Calculated properties

## Ta4N5 in I4/m, tetragonal, H at a vacancy trap on the N sublattice, most stable of the nonequivalent N vacancy sites
r2SCAN+rVV10 on rescaled r2SCAN geometries results
remark: not checked against measurements
log10 of the vacancy concentration per host atom required to trap 50% of the H at 100 °C: -21.3
log10 of the vacancy concentration per host atom required to trap 50% of the H at 400 °C: -11.8
log10 of the vacancy concentration per host atom required to trap 50% of the H at 800 °C: -7.5